[PET-MAD-S 1.6 (machine-learned potential)] TaSiC₂ (P3m1, No. 156), at 3 gigapascals: volume = 12 Å3/atom
[r2SCAN meta-GGA] ZrAl3-type MgPd₃: volume = 15 Å3/atom